Simulation summary

Q: What does r²SCAN+rVV10 give for a single Ru adatom on a 2-ML pseudomorphic Cu film on Ru(0001) (remark: this method missed its lab check on metal adatoms; the added element's arrangement is assumed; one such structure, met by chance)?
A: The E_ads (free-atom reference) after it has entered or rearranged the surface is -4.430 eV.

Task: estimate the r²SCAN+rVV10 result for a single Cu adatom on a 2-ML pseudomorphic Zn film on Cu(111) (remark: this method missed its lab check on metal adatoms; the added element's arrangement is assumed; one such structure, met by chance).
Answer: E_ads (free-atom reference) after it has entered or rearranged the surface -2.684 eV

Task: estimate the r²SCAN+rVV10 result for a single Cu adatom on Si(111), with one F on each top Si atom (remark: this method missed its lab check on metal adatoms; may depend on the cell and k-mesh; an idealized termination; one such structure, met by chance).
Answer: E_ads (free-atom reference) after it has entered or rearranged the surface -2.231 eV

Task: estimate the r²SCAN+rVV10 result for a lone Mo adatom on the Sb-alloyed W(110) surface, with Sb in 25% of top-layer sites (remark: this method missed its lab check on metal adatoms; the added element's arrangement is assumed; one such structure, met by chance).
Answer: E_ads (free-atom reference) after it has entered or rearranged the surface -7.233 eV